Simulation summary

[DFT-PBEsol] Sn4SiGe5 [Cm]: formation energy per atom = 0.05 eV per atom
[RPA@r²SCAN] tetragonal W3Mo [P4/mmm]: formation energy per atom = 0.01 eV per atom
[hybrid DFT (HSE06)] Z-phase CrTaN [P4/nmm]: formation energy per atom = -0.55 eV per atom
[WC] tetragonal Si5Ge [I-4m2] (remark: doubtful: it includes the strain energy of another functional's geometry): formation energy per atom = 0.01 eV per atom